An ultrathin sheet of CuTeSeCl [P2$_1$/c, no. 14] (2-layer slab) was studied in MS1, where its ionization energy equals 5.25 eV.